monoclinic AlF₆Na₃ by hybrid DFT (HSE06) → calculated E_gap 9.36 eV
ScNi4Si3 (P63/mmc) by DFT (r2SCAN) → calculated E_gap 0.00 eV
rhombohedral O₆Sc₃W (#155) by r²SCAN+U → calculated E_gap 2.34 eV
orthorhombic As₂Ba₂Ni (#55) by DFT (r2SCAN) → calculated E_gap 0.07 eV
triclinic AlFO₂Sr (#1) by DFT (r2SCAN) → calculated E_gap 4.43 eV
orthorhombic NaO₄RbRu (#52) by hybrid DFT (HSE06) → calculated E_gap 2.33 eV
tetragonal K₄LiN₃Sn₂ (#139) by DFT (r2SCAN) → calculated E_gap 0.00 eV
monoclinic BeSb₂ (#15) by r²SCAN+rVV10 → calculated E_gap 0.30 eV
orthorhombic HfO₅Ti₂ (#63) by hybrid DFT (HSE06) → calculated E_gap 2.21 eV
HgAsO3 (P-31m) by hybrid DFT (HSE06) → calculated E_gap 2.58 eV
monoclinic Mn₂NiO₄ (#10) by r²SCAN+U → calculated E_gap 1.02 eV
monoclinic ordered Sc₀.₅In₀.₅N (#10) by DFT (r2SCAN) → calculated E_gap 0.65 eV
monoclinic Li₅P₃Si (#14) by hybrid DFT (HSE06) → calculated E_gap 2.04 eV
orthorhombic Ba₅O₁₃Re₂Ti₂ (#63) by DFT (r2SCAN) → calculated E_gap 0.20 eV
orthorhombic O₅W₃ (#62) by DFT (r2SCAN) → calculated E_gap 0.40 eV
orthorhombic CdIn₂Pt (#63) by DFT (r2SCAN) → calculated E_gap 0.00 eV